| formula | case | theory | remark | energy change on moving the defect from bulk MoSi2 to the boundary (negative if energetically favourable) [eV] |
|---|---|---|---|---|
| diffusion of the pair of substitutional S and a vacancy on Si sites along the (103)[010] symmetric tilt grain boundary in C11b MoSi2 | - | RPBE | not checked against measurements | -1.26 |
| diffusion of the pair of substitutional B and a vacancy on Si sites along the coincidence interface of tetragonal MoSi2(110) with Ta-terminated WC-type TaN(0001) | surface cell ratio 4:9, misorientation 0.1°, ε1 = 2.8% and ε2 = 2.5% in TaN | GGA-PBEsol | the same calculation in r2SCAN missed its lab check; an idealized interface | -2.32 |
| diffusion of the pair of substitutional Cu and a vacancy on Si sites along the coincidence interface of tetragonal MoSi2(110) with Ti-terminated TiN(111) | surface cell ratio 4:9, misorientation 0.1°, ε1 = 0.9% and ε2 = 0.6% in TiN | GGA-PBEsol | the same calculation in r2SCAN missed its lab check; an idealized interface | -1.09 |